First-principles data

## Sr2AuSb (Fm-3m), (111) surface
r2SCAN+rVV10 results
remark: may be polar
specific surface energy: 0.7 J m-2

## β-CrPO4, (0 1 0)-oriented surface
r2SCAN+U results
specific surface energy: 1.1 J m-2

## Zn2RhDy (No. 225), (3 1 1)-oriented surface, another cut
PBEsol results
remark: perhaps lowered by a distortion
specific surface energy: 1.2 J m-2

## TlAlO3 (Pnma), (100) surface
r2SCAN results
specific surface energy: 1.2 J m-2

## AgCaI3 (No. 148), (2-1-13)-oriented surface
r2SCAN results
specific surface energy: 0.1 J m-2

## TlNO3-III, (0 1 0)-oriented surface
r2SCAN results
specific surface energy: 0.1 J m-2

## orthorhombic inverse perovskite Ca3SiO (No. 62), (1 2 1)-oriented surface
r2SCAN results
specific surface energy: 0.9 J m-2

## MoKOCl5 (No. 12), (2 0 -3)-oriented surface
r2SCAN+rVV10 results
specific surface energy: 0.1 J m-2

## MnTlCs6O6 (No. 11), (1 1 1)-oriented surface
r2SCAN results
specific surface energy: 0.2 J m-2

## Zr6N5 (No. 12), (0 1 0)-oriented surface
r2SCAN results
specific surface energy: 1.6 J m-2

## IrLaSb3 (No. 57), (1 0 0)-oriented surface
r2SCAN results
remark: perhaps lowered by a distortion
specific surface energy: 0.9 J m-2

## Cs2Zn2S3O12 (No. 198), (1 1 1)-oriented surface
r2SCAN results
remark: perhaps lowered by a distortion
specific surface energy: 0.5 J m-2